Calculated properties

Formula, Case, Method, Remark, "lg(r_net / s⁻¹) per site, competing pathways excluded, T = 150 °C", "lg(r_net / s⁻¹) per site, competing pathways excluded, T = 250 °C", "lg(r_net / s⁻¹) per site, competing pathways excluded, T = 350 °C"
"W(110)-(2×1)-O (0.5 ML, threefold hollow sites)", "reaction Hf(NMe2)4 → C8H23HfN4* + H* (by C-H scission, on the surface's metal atoms; Hf(NMe2)4 = tetrakis(dimethylamido)hafnium) at a full inhibitor layer of aniline (bound by aniline → C6H6N* + ½ H2; 3.5 per nm²), less one molecule per cell,, 1.70 nm² slab cell, gas phase at 10 Pa", transition-state theory on optB88-vdW//r2SCAN+rVV10, "not checked against measurements; a product has no bond to the surface, and might desorb; assumes that the H is carried off; with estimated vibrations", 1.6, 0.0, -1.2